First-principles data

Calculations on GaIn4P2As3 in Imm2 with PBEsol yield an elastic-constant Debye temperature TD of 272.2 K.